When the recoil ejection of Cl from the surface of Cl/Al(111) at a coverage of 3.6 atoms/nm² (kick along the outward normal to the Cl atom, which has 1 Cl-Al bond to the surface and is outermost, 0.83 nm² cell at 0 K, one trajectory after a recoil of 4.139 eV) is calculated with r²SCAN molecular dynamics, the net potential-energy increase ΔEp after 12.92 fs is 0.79 eV, the net potential-energy increase ΔEp after 24.31 fs is 1.49 eV, the net potential-energy increase ΔEp after 41.51 fs is 2.05 eV, the net potential-energy increase ΔEp after 88.75 fs is 2.81 eV and the net potential-energy increase ΔEp after 120.57 fs is 2.98 eV.
When one impact of a neutral 5 eV H atom on bare a-InGaZnO4 (incident along the normal, aimed at a point 0.1 Å from the highest In atom, on a line that passes 1.69 Å from O at the top and 0.10 Å from In 1.2 Å below the top, slab at 0 K, depths below the host's highest atom, negative above it) is calculated with r²SCAN molecular dynamics (remark: one trajectory, not a mean; a learned potential made the glass), the net potential-energy increase ΔEp after 0.3 fs is -0.04 eV, the net potential-energy increase ΔEp after 2.3 fs is -0.09 eV, the net potential-energy increase ΔEp after 4.3 fs is -0.13 eV, the net potential-energy increase ΔEp after 6.4 fs is 0.54 eV, the net potential-energy increase ΔEp after 8.6 fs is 4.92 eV and the net potential-energy increase ΔEp after 10.2 fs is 1.62 eV.
We ran r²SCAN molecular dynamics on the recoil ejection of Hf from the surface of rearranged form of bare monoclinic HfO2(001), then modified (added HCl: 0.9 per nm²) (kick along the outward normal to the Hf atom, which has 5 Hf-O and 1 Hf-Cl bonds to the surface and lies 1.97 Å below the highest atom, 1.06 nm² cell at 0 K, one trajectory after a recoil of 17.58 eV) (remark: may be off, as the trajectory didn't conserve energy well) and found that its net potential-energy increase ΔEp after 112.3 fs is 11.15 eV, its net potential-energy increase ΔEp after 145.3 fs is 10.97 eV, its net potential-energy increase ΔEp after 182.8 fs is 11.83 eV and its net potential-energy increase ΔEp after 224.8 fs is 13.36 eV.
We ran r²SCAN molecular dynamics on the recoil ejection of H2O from the surface of α-cristobalite SiO2(101) with 4.9 ≡Si–OH per nm² and 0.6 added HCl per nm² (kick along the outward normal to the group H2O as a whole, which has no covalent bonds to the surface and whose O lies 0.34 Å below the highest atom, 1.63 nm² cell at 0 K, one trajectory after a recoil of 0.7042 eV) (remark: may be off, as the trajectory didn't conserve energy well) and found that its net potential-energy increase ΔEp after 19.3 fs is 0.10 eV, its net potential-energy increase ΔEp after 40.3 fs is 0.27 eV, its net potential-energy increase ΔEp after 65.8 fs is 0.42 eV and its net potential-energy increase ΔEp after 95.8 fs is 0.51 eV.
We ran r²SCAN molecular dynamics on the recoil ejection of AlCl from the surface of non-crystalline Al2O3 with OH, rearranged, then with 5.4 chlorine per nm² replacing OH (kick along the outward normal to the group fragment of 1 Al and 1 Cl as a whole with ligands that it shared with its neighbours, which has 3 Al-O and 1 Cl-Al bonds to the surface and whose Al lies 3.80 Å below the highest atom, 1.11 nm² cell at 0 K, one trajectory after a recoil of 28.84 eV) (remark: a learned potential made the glass) and found that its net potential-energy increase ΔEp after 103.03 fs is 15.27 eV.
We ran r²SCAN molecular dynamics on the recoil ejection of H2O from the surface of GaN(0001) terminated by OH on 75 % and H2O on 25 % of the top-layer Ga atoms (kick along the outward normal to the group H2O as a whole, which has 1 O-Ga bond to the surface and whose O lies 0.52 Å below the highest atom, 1.05 nm² cell at 0 K, one trajectory after a recoil of 2.574 eV) (remark: may be off, as the trajectory didn't conserve energy well) and found that its net potential-energy increase ΔEp after 10.3 fs is 0.67 eV, its net potential-energy increase ΔEp after 23.8 fs is 1.35 eV, its net potential-energy increase ΔEp after 38.8 fs is 1.73 eV, its net potential-energy increase ΔEp after 56.8 fs is 1.91 eV and its net potential-energy increase ΔEp after 76.3 fs is 1.98 eV.
We ran r²SCAN molecular dynamics on one impact of a neutral 25 eV Cl atom on monolayer of MoS2 (incident along the normal, on a line that passes 1.44 Å from S at the top and 1.89 Å from S at the top, slab at 0 K, depths below the host's highest atom, negative above it) (remark: the total energy wasn't well conserved; one trajectory, not a mean) and found that its net potential-energy increase ΔEp after 0.8 fs is -0.28 eV, its net potential-energy increase ΔEp after 6.1 fs is -0.43 eV, its net potential-energy increase ΔEp after 11.5 fs is -0.39 eV, its net potential-energy increase ΔEp after 16.9 fs is 0.96 eV, its net potential-energy increase ΔEp after 22.6 fs is 6.38 eV and its net potential-energy increase ΔEp after 25.5 fs is 9.84 eV.
We ran r²SCAN molecular dynamics on the recoil ejection of Cl from the surface of Si(110):H (1 H per top Si) + 0.8 HCl/nm² (kick along the outward normal to the Cl atom, which has 1 Cl-Si bond to the surface and lies 0.85 Å below the highest atom, 1.25 nm² cell at 0 K, one trajectory after a recoil of 5.128 eV) and found that its net potential-energy increase ΔEp after 10.04 fs is 0.75 eV, its net potential-energy increase ΔEp after 21.86 fs is 1.80 eV, its net potential-energy increase ΔEp after 35.03 fs is 2.65 eV, its net potential-energy increase ΔEp after 50.43 fs is 3.39 eV, its net potential-energy increase ΔEp after 72.43 fs is 3.95 eV and its net potential-energy increase ΔEp after 96.63 fs is 4.13 eV.
We ran r²SCAN molecular dynamics on the recoil ejection of Ga from the surface of reconstructed β-Ga2O3(010) surface, free of adsorbates (kick 25° from the outward normal at a random open azimuth to the Ga atom, which has 4 Ga-O bonds to the surface and lies 0.29 Å below the highest atom, 1.37 nm² cell at 0 K, one trajectory after a recoil of 15.52 eV) and found that its net potential-energy increase ΔEp after 9.76 fs is 2.06 eV, its net potential-energy increase ΔEp after 19.12 fs is 4.53 eV, its net potential-energy increase ΔEp after 29.64 fs is 6.14 eV, its net potential-energy increase ΔEp after 41.08 fs is 7.21 eV, its net potential-energy increase ΔEp after 55.33 fs is 8.05 eV and its net potential-energy increase ΔEp after 68.4 fs is 8.62 eV.
When the recoil ejection of F from the surface of F/Mo(100) at a coverage of 7.6 atoms/nm² (kick along the outward normal to the F atom, which has 2 F-Mo bonds to the surface and lies 0.01 Å below the highest atom, 0.79 nm² cell at 0 K, one trajectory after a recoil of 6.058 eV) is calculated with r²SCAN molecular dynamics (remark: the fragment may still share charge with the slab where its flight was stopped), the net potential-energy increase ΔEp after 7.08 fs is 1.04 eV, the net potential-energy increase ΔEp after 15.23 fs is 2.54 eV, the net potential-energy increase ΔEp after 23.38 fs is 3.52 eV and the net potential-energy increase ΔEp after 35.24 fs is 4.33 eV.
We ran r²SCAN molecular dynamics on the recoil ejection of Si from the surface of reconstructed β-Si3N4(0001) surface, free of adsorbates (kick 25° from the outward normal at a random open azimuth to the Si atom, which has 3 Si-N bonds to the surface and lies 0.66 Å below the highest atom, 1.50 nm² cell at 0 K, one trajectory after a recoil of 19.74 eV) and found that its net potential-energy increase ΔEp after 44.63 fs is 11.41 eV, its net potential-energy increase ΔEp after 58.71 fs is 11.66 eV, its net potential-energy increase ΔEp after 76.83 fs is 12.60 eV and its net potential-energy increase ΔEp after 93.91 fs is 14.64 eV.
We ran r²SCAN molecular dynamics on the recoil ejection of Zn from the surface of bare wurtzite ZnO(10-10) (kick 50° from the outward normal at a random open azimuth to the Zn atom, which has 3 Zn-O bonds to the surface and lies 0.34 Å below the highest atom, 1.34 nm² cell at 0 K, one trajectory after a recoil of 10.81 eV) (remark: may be off, as the trajectory didn't conserve energy well) and found that its net potential-energy increase ΔEp after 169.39 fs is 6.86 eV and its net potential-energy increase ΔEp after 217.39 fs is 6.85 eV.
We ran r²SCAN molecular dynamics on the recoil ejection of O from the surface of W(110), with half a layer of O in threefold hollows (2×1) (kick 25° from the outward normal at a random open azimuth to the O atom, which has 3 O-W bonds to the surface and is outermost, 1.13 nm² cell at 0 K, one trajectory after a recoil of 8.207 eV) and found that its net potential-energy increase ΔEp after 6.62 fs is 2.14 eV, its net potential-energy increase ΔEp after 13.71 fs is 4.81 eV, its net potential-energy increase ΔEp after 25.24 fs is 6.30 eV, its net potential-energy increase ΔEp after 40.36 fs is 6.95 eV, its net potential-energy increase ΔEp after 61.8 fs is 7.23 eV and its net potential-energy increase ΔEp after 88.57 fs is 7.35 eV.